Calculated properties

With revPBE0, we obtain for Ga2AlB2As5 (space group Cm) (Cm order with 50% unlike pairs) (remark: doubtful: it includes the strain energy of another functional's geometry) an energy relative to the Cm order with 42% unlike pairs of -0.334 meV/atom.

Calculations on SrCaMg2Zn2Ge4 (space group C222) (+2% uniaxial strain along [001]) with r2SCAN meta-GGA yield a density of states within about 0.2 eV of the Fermi level of 0.234 states/eV per atom, an energy relative to the unstrained cell of 1.616 meV/atom and a uniaxial stress, positive in tension of 1.308 GPa.

Calculations on SnSi6C3Ge4 (space group Cm) with DFT-LDA yield a density of states within about 0.4 eV of the Fermi level of 0.188 states/eV per atom.

Calculations on Pb2Sn2HgS5 (space group Cm, No. 8) ((001) biaxial strain, ε = +1%) with HSE06 hybrid DFT yield a calculated band gap of 0.97 eV.